| Formula | Symmetry | System | Functional | Remark | Result |
|---|---|---|---|---|---|
| monoclinic HfO2 | - | Ti substitutional on Hf neighboring a S substitutional on O, charge +2, on the O site with 3 Hf at 2.04 to 2.14 Å, atom: Ti with 6 O at 1.94 to 2.19 Å and 1 S at 2.33 Å, part of the defect | PBEsol ΔSCF on r²SCAN geometries | such values missed their lab check, which had only other elements; less sure, as charge may have moved towards the hole | core-level Ti 2p binding-energy shift (relative to Ti on Hf's site at charge 0) -0.14 eV |
| monoclinic HfO2(010) sandwiched between TiN(001) electrodes with an excess of 3.7 O atoms/nm² | - | Ti atom (bonded to 1 H at 1.97 Å and 5 N at 2.02 to 2.17 Å; bonded to the added H; 4.1 Å into the electrode from the electrode's other outer plane) at interstitial H (2.7 Å into the electrode from the electrode's outer plane) in a stack | LAK ΔSCF on r²SCAN geometries | atoms' shifts narrowly missed their lab check; one small model of the interface | core-level Ti 2p binding-energy shift (relative to the same atom without the defect) -0.19 eV |
| HfZrO4 | Pc | H interstitial neighboring a Ti substitutional on Hf, polar orthorhombic phase, Hf and Zr in alternate (001) planes, charge +1, atom: Ti with 7 O at 1.97 to 2.23 Å and 1 H at 2.34 Å, part of the defect | r²SCAN ΔSCF | such values missed their lab check, which had only other elements | core-level Ti 2p binding-energy shift (relative to Ti on Hf's site at charge 0) 0.34 eV; initial-state part of the Ti 2p shift (relative to Ti on Hf's site at charge 0) 0.41 eV; final-state (screening) part of the Ti 2p shift (relative to Ti on Hf's site at charge 0) -0.07 eV |